1. Li2MgMnF6 (R3), neutral Mn-on-Mg antisite, 40-atom cell: GGA-PBEsol net spin magnetization integrated over the cell 25 μ_B, maximum site-projected spin moment 4.309 μ_B